Computed values

Task: estimate the r2SCAN+rVV10 on rescaled r2SCAN geometries result for interstitial carbon diffusion in Ni2Si (space group Pnma) (remark: not checked against measurements).
Answer: diffusion barrier in the (100) plane without zero-point correction 1.35 eV and E_m in the (100) plane (incl. r2SCAN ZPE) 1.30 eV

Task: estimate the r2SCAN result for interstitial carbon diffusion in IrSi (space group Pnma) (remark: not checked against measurements).
Answer: diffusion barrier in the (100) plane without zero-point correction 1.60 eV and zero-point-corrected activation energy for migration in the (100) plane 1.57 eV

Q: What does PBEsol on rescaled r2SCAN geometries give for S migration by the interstitial mechanism in NiSi (space group Pnma) (at rest S takes a site of Ni and pushes that atom out) (remark: not checked against measurements; the small cell strains the saddle, raising its energy; the barrier within one plane is at rougher settings; an unconverged hop may be higher; a lower path may have been missed)?
A: The diffusion barrier in the (100) plane without zero-point correction is 1.48 eV and the E_m in the (100) plane (incl. r2SCAN ZPE) is 1.48 eV.